Simulation summary

BEEF-vdW run on Cs2Pb2I2Cl3Br [Amm2] finished: CBM effective mass = 0.23 m_e
MS0 run on ScLiO2 [P6_3/mmc] finished: CBM effective mass = 0.59 m_e
GGA-PBEsol run on Ba4MgSe5 [R-3m] finished: CBM effective mass = 0.41 m_e
r²SCAN+rVV10 run on Cd6HgS6Se [R3m] finished: CBM effective mass = 0.11 m_e
mBEEF run on NaScSSe [P3m1] (remark: doubtful) finished: CBM effective mass = 1.35 m_e
LDA run on La2AlSbTe6 [Cm] (remark: doubtful) finished: CBM effective mass = 0.42 m_e
GGA-PBEsol run on BeCdHgS3 [P3m1] finished: CBM effective mass = 0.13 m_e
r²SCAN run on AgAu2TeSe3Br [Cm] (remark: doubtful) finished: CBM effective mass = 0.28 m_e
GLLB-SC run on ZrSiC2 [P3m1] (remark: doubtful) finished: CBM effective mass = 0.32 m_e
LAK run on RaGa2Br6 [R3] finished: CBM effective mass = 1.20 m_e
optB88-vdW run on BaSrCaF6 [Imm2] finished: CBM effective mass = 0.52 m_e
SCAN+rVV10 run on SiGeS4 [P21] finished: CBM effective mass = 0.93 m_e
r²SCAN run on LiInS2 [R-3m] finished: CBM effective mass = 0.48 m_e
r²SCAN run on MgPb2SnTe4 [P2/m] (remark: doubtful) finished: CBM effective mass = 0.23 m_e
r²SCAN run on Mg2SeTe [P4/mmm] finished: CBM effective mass = 0.26 m_e
r²SCAN run on Cs2ZnI3Cl [Immm] finished: CBM effective mass = 0.50 m_e
r²SCAN+rVV10 run on Sn2SiGeSe6 [P2_1] finished: CBM effective mass = 0.77 m_e
LDA run on Zr3Se2SH3Cl3 [Cm] (remark: doubtful) finished: CBM effective mass = 0.81 m_e
LDA run on LiNbRhTl [F-43m] finished: CBM effective mass = 0.34 m_e
r²SCAN+rVV10 run on BaPbF4 [P4/mmm] finished: CBM effective mass = 0.52 m_e
r²SCAN run on Y2InCu3O6 [C2/m] finished: CBM effective mass = 0.75 m_e
MS0 run on HfSn2SiO8 [Cmm2] finished: CBM effective mass = 0.33 m_e
GGA-PBEsol run on Ag2SnCl6 [R-3] (remark: doubtful: two programs disagree under PBEsol) finished: CBM effective mass = 0.83 m_e
LDA run on Sr2AlNbO6 [P4/mmm] finished: CBM effective mass = 0.39 m_e
GGA-PBEsol run on Cd5SeTe4 [I-4m2] finished: CBM effective mass = 0.05 m_e
GGA-PBEsol run on NaSr2LaSe4 [P2/m] finished: CBM effective mass = 0.45 m_e
r²SCAN-L run on GaAl2BAs4 [P3m1] (remark: doubtful: the gap is so narrow that the bands may be inverted) finished: CBM effective mass = 0.09 m_e
GGA-PBEsol run on CsLiOsO4 [I-4] finished: CBM effective mass = 7.27 m_e
TPSS run on AgYSSe [R3m] finished: CBM effective mass = 1.03 m_e
HSE run on Ba2SrZn3O6 [C2] finished: CBM effective mass = 0.38 m_e
r²SCAN run on MgHfIrAl [F-43m] finished: CBM effective mass = 1.25 m_e
GGA-PBEsol run on BaAl2S4 [Ama2] (remark: doubtful) finished: CBM effective mass = 0.95 m_e